DFT results

LiNbO3-type MgSiO3, (11-20) face, 4.9 Å film
functional: PBEsol
calculated band gap: 3.07 eV
measured: bulk MgSiO3 (enstatite, Pbca): band gap 8.8 eV (300 K, normal-incidence specular reflectance)

titanium germanide TiGe [P63/mmc], (0001) face, 15.2 Å film
functional: PBE
surface energy: 1.22 J/m2

KO3Cl phase II [R3m], neutral Cl vacancy, 45-atom cell, from the pure elements
functional: r2SCAN+D3(BJ)
remark: doubtful: it includes the strain energy of another functional's geometry
formation energy: 1.72 eV

cobalt nickel silicide CoNi2Si6 [I4/mmm]
functional: PBE
volume: 13.1 Å³/atom

NiMnP2S6 [C2], neutral sulfur vacancy (site 2 of 3), 30-atom cell, from the pure elements
functional: PBEsol
remark: doubtful: it includes the strain energy of another functional's geometry
formation energy: 0.99 eV

tantalum molybdenum nitride TaMoN2 [P3m1], neutral molybdenum-on-tantalum antisite defect (site 2 of 2), 32-atom cell, from the pure elements
functional: MACE-MPA-0 (machine-learned potential)
formation energy: 1.27 eV

BaSrZr2O6 [I-42m]
functional: MACE-MPA-0+D3(BJ) (machine-learned potential)
formation energy: -3.47 eV/atom

NiWMoTiGe8 [Pm]
functional: PBE
density: 8.226 g/cm³
mean distance to the nearest neighbour: 2.573 Å
lattice constant a: 6.585 Å
lattice constant b: 3.505 Å
lattice constant c: 8.490 Å
β of the conventional cell: 94.81 °